Computed values

compound  system  functional  remark  C 1s core-level binding energy relative to E_F (calibrated against one experimental peak) [eV]
Mo(110) with half a monolayer of O adsorbed at three-fold hollows in a (2×1) pattern  C atom (in C12H30HfN3; bonded to 3 H and C; one of 6 alike) of reacted Hf(NEt2)4 (split into C12H30HfN3 (on O) and C4H10N (on Mo)), coverage 0.55 per nm²  PBEsol ΔSCF on r2SCAN+rVV10 geometries  its lab check passed, but had no case like this; other products may be lower  284.54